Calculated properties

NaSr2LaSe4 (space group P2/m) by PBEsol -> mean electron mass 0.45 electron masses
Sn2TiO4 (space group P-3m1) by MACE-MPA-0 (machine-learned potential) (remark: without LO-TO splitting) -> top optical phonon 692 cm⁻¹
trigonal elemental selenium, +4.5% biaxial strain in the (0001) plane by r2SCAN+D3(BJ) (remark: doubtful: two programs disagree under rev-vdW-DF2) -> mean lattice thermal conductivity at 300 K 1.301 W/(m K), lattice thermal conductivity across the c axis at 300 K 0.387 W/(m K), mean lattice thermal conductivity at 300 K with a single isotope of each element 1.318 W/(m K) [measured: unstrained Se (P3121): thermal conductivity 2 W/(m K) (298 K); unstrained Se (gray (trigonal), P3121): thermal conductivity 1.31 W/(m K) (in the basal plane, 298 K)]
MgCd2ZnSe4 (space group Pm), at 0.5 GPa by PBEsol -> lowest optical phonon at the zone centre (negative if imaginary) 31.18 cm⁻¹
CsIrO2 (space group P-3m1) by SevenNet-l3i5 (machine-learned potential) -> volume 16.0 Å³ per atom
CaInVF6 (space group P312), -0.75% uniaxial strain along [0001] by HSEsol -> volume 17.5 Å³ per atom
Rb2PdO2 (space group Cmc21) by HSE06 -> calculated smallest direct gap 3.074 eV, hole mass (harmonic mean over directions) 2.098 m_e
YScAl2O6 (space group R-3) by r2SCAN -> mean electron mass 1.93 electron masses